Zr₃SeS₅ (No. 157) by r2SCAN+rVV10 -> bulk modulus B_0 36 GPa
CrNi₆O₈ (No. 225) by r2SCAN+U+rVV10 -> bulk modulus B_0 188 GPa
Nb5N6 (P63/mcm) by PBEsol -> bulk modulus B_0 294 GPa
MgSc₄B₆ (No. 65) by r2SCAN -> bulk modulus B_0 118 GPa
NbMg₂O₂F₃ (No. 10) by r2SCAN -> bulk modulus B_0 125 GPa
Sr₂K₃P (No. 166) by r2SCAN -> bulk modulus B_0 8 GPa
LiGa2Al4SnAs7 (R3m) by r2SCAN -> bulk modulus B_0 60 GPa
Si₃BC₃P (No. 160) by r2SCAN+rVV10 -> bulk modulus B_0 209 GPa
SrGe₃Si₄ (No. 8) by r2SCAN -> bulk modulus B_0 64 GPa
ordered Cd₀.₇₅Zn₀.₂₅S (No. 186) by r2SCAN+rVV10 -> bulk modulus B_0 67 GPa
PSe (No. 14) by r2SCAN+rVV10 -> bulk modulus B_0 14 GPa
BeCrNdB₃ (No. 65) by r2SCAN -> bulk modulus B_0 150 GPa
Ca2InGa2GeSi2O12F (P21/m) by r2SCAN -> bulk modulus B_0 118 GPa
Ti4SiC3 (P63/mmc) by PBEsol -> bulk modulus B_0 210 GPa
Cu₅Te₄ (No. 99) by r2SCAN -> bulk modulus B_0 47 GPa
Nb₂Ta₄Ca₃O₁₂ (No. 35) by r2SCAN -> bulk modulus B_0 173 GPa
PbSe₂ (No. 140) by r2SCAN+rVV10 -> bulk modulus B_0 54 GPa
LiCaAg2SnBi (P-4m2) by r2SCAN -> bulk modulus B_0 48 GPa
Ta2VO6 (Pbcn) by r2SCAN+U -> bulk modulus B_0 163 GPa
ScHf3Zr2CuTe2 (P3121) by r2SCAN+rVV10 -> bulk modulus B_0 118 GPa
Cr3BN (Cmcm) by r2SCAN -> bulk modulus B_0 202 GPa
Hf₇CeO₁₆ (No. 111) by r2SCAN -> bulk modulus B_0 184 GPa
MgNa₄N (No. 129) by r2SCAN -> bulk modulus B_0 15 GPa
SrMg2Ga2N4 (P4/m) by r2SCAN -> bulk modulus B_0 130 GPa